Simulation summary

When zinc cobalt tantalum oxide (Zn2CoTa2O8) (C2/c) is calculated with r2SCAN+U, the electron effective mass at 24° from [101] is 2.7 mₑ, the electron effective mass at 35° from [10−1] is 4.0 mₑ and the electron effective mass along [010] is 10 mₑ.
When TlN2F (Cm) is calculated with r2SCAN+rVV10 shifted to the HSE06 gap, the photon energy at which the direct absorption coefficient reaches 1 μm⁻¹ is 4.34 eV, the calculated absorption onset relative to the band gap is 0.30 eV, the photon energy at which the direct absorption coefficient reaches 10 μm⁻¹ is 4.48 eV, the α at 589 nm (direct transitions only) is 0.00 per μm and the ideal solar cell efficiency for a 0.5 μm thick absorber with direct absorption only is 0.0 %.